First-principles data

(114)[1-10] Σ9 symmetric tilt grain boundary in fcc iridium by r2SCAN (remark: a lower structure may exist) → r$_{void}$,max (void center to nearest nucleus) 2.07 Å